Computed values

formula, symmetry, system, functional, remark, magnetization M [Bohr magnetons per atom]
Fe8Zn, I4/mmm, -, DFT-PBEsol, -, 1.92
HMnCl3, P-1, -, r2SCAN+rVV10, not the ground state, 1.00
Co8In, I4/mmm, "(001) surface, 3.6 Å film", hybrid DFT (HSE06), "doubtful: the cells may be in different spin or electronic states, so their differences needn't come from the stated change", 1.69
UIrSn, P-62m, -, DFT (LDA), -, 0.69
Tl2MnCl2Br4(101) surface, I4/mmm, 17.1 Å thick, DFT (r2SCAN), -, 0.33
FeIrB, -, "(100) thin film, roughly 8 angstroms thick, using the ordered phase's crystallographic axes", DFT (r2SCAN), -, 0.98
MnCo2Al, -, "(110) thin film, thickness ~10 Å, Si replacing the outermost Al atoms", DFT-PBEsol, -, 1.11
Pt3Ni, R-3m, "(11-20) surface, 8.2 Å film", DFT-PBEsol, -, 0.37
Mg3VRh4, P4/mmm, -, SCAN+rVV10, -, 0.03
Fe7Si, I4/mmm, -, HISS, -, 2.39
Fe3Co2Ni7, C2, "(001) surface, 6.0 Å film", DFT (r2SCAN), -, 1.47
NdIrSi3, I4mm, -, DFT-PBEsol, -, 0.65
NiGeO3(0001) surface, R-3, 13.6 Å thick, HISS, -, 0.40
Li2OsCl6, R-3, -, DFT (LDA), -, 0.22
MnBr2, P6_3mc, "2D form, N = 2 layers", EV93, -, 1.67
FeMnPtPd2Ni3, Pm, -, HISS, doubtful: the cell isn't fully relaxed, 1.43
VH4O2Cl2, C2/m, -, LDA+U, not the ground state, 0.33
ErPdAsP, P4/nmm, -, DFT (r2SCAN), -, 0.66
Ti4Zr2CoRh5, I4/mmm, -, HSE12, -, 0.08
VHfTaO6(100) surface, P4_2nm, 9.5 Å thick, DFT (r2SCAN), -, 0.22
FePdNi4(110) surface, C2/m, 9.6 Å thick, DFT (LDA), -, 0.96
orthorhombic LuFeO3, Pnma, "(001) surface, 10.1 Å film", optPBE-vdW, -, 0.72
UNi2In(110) surface, Fm-3m, 9.0 Å thick, DFT (LDA), -, 0.35
NiPSe3, R-3, "sheet, 1 layer", optB88-vdW, not the ground state, 0.34